First-principles data

Within PET-OMAD-S (machine-learned potential), SrPdSb (space group P-6m2) (uniaxial [1-100] strain of +3%, laterally clamped) (remark: without LO-TO splitting) is found to have a highest optical phonon frequency at Γ of 176 cm^-1.

Within HSE06, ZrV4Hf (space group F-43m) (on the lattice of ZrV4W) (remark: without LO-TO splitting) is found to have a highest optical phonon frequency at Γ of 216 cm^-1.

Within r2SCAN, B20 MnGe (under 10 GPa) (remark: without LO-TO splitting) is found to have a highest optical phonon frequency at Γ of 330 cm^-1.

Within r2SCAN, L12 PtPd<sub>3</sub> (remark: without LO-TO splitting) is found to have a highest optical phonon frequency at Γ of 217 cm^-1.

K<sub>2</sub>Mg<sub>2</sub>PSb (space group P4mm) was studied in PET-MAD-S 1.6 (machine-learned potential) (remark: without LO-TO splitting), where its highest optical phonon frequency at Γ equals 306 cm^-1.

Within r2SCAN, Hf<sub>2</sub>Rh (space group P-3m1) (remark: without LO-TO splitting) is found to have a highest optical phonon frequency at Γ of 163 cm^-1.

Zn<sub>2</sub>Si (space group Fm-3m) (under biaxial strain of +2% in the (001) plane, other dimensions fixed) was studied in r2SCAN (remark: without LO-TO splitting), where its highest optical phonon frequency at Γ equals 220 cm^-1.

CaZn<sub>4</sub>S<sub>5</sub> (space group I-4m2) (at the lattice parameters of CaZn<sub>4</sub>Se<sub>5</sub>) was studied in PBEsol (remark: without LO-TO splitting), where its highest optical phonon frequency at Γ equals 304 cm^-1.

NiAgIn4 (space group P4/mmm) was studied in PBEsol (remark: without LO-TO splitting), where its highest optical phonon frequency at Γ equals 190 cm^-1.

CsRbGeCl4 (space group I4mm) (+2% uniaxial strain along [110], other dimensions held) was studied in PBEsol (remark: without LO-TO splitting), where its highest optical phonon frequency at Γ equals 202 cm^-1.

D022 VPd<sub>3</sub> (space group I4/mmm) (biaxially strained by -1% in the (001) plane) was studied in MEAM (force field) (remark: without LO-TO splitting), where its highest optical phonon frequency at Γ equals 268 cm^-1.

Within MACE-MPA-0 (machine-learned potential), ZrNiGe (space group P-62m) (remark: without LO-TO splitting) is found to have a highest optical phonon frequency at Γ of 268 cm^-1.